{"compound": "Y6ZrO12", "space_group": "R-3", "method": "DFT-r2SCAN", "formation energy per atom [eV per atom]": -3.58}